Calculated properties

Crystal & Space group & Case & Theory & Result \\
\hline
C14 ZrMn2 & P63/mmc & spins ferromagnetic & DFT (LDA) & volume 13 Å³/atom \\
Sc4RhCo2Hg & R-3m & - & DFT (r2SCAN) & energy of formation -0.5 eV/atom \\